* Al2 C1 Ga1 [P6$_3$/mmc, No. 194]: DFT-PBEsol (remark: doubtful) density of states within about 0.4 eV of the Fermi energy 0.254 states/eV per atom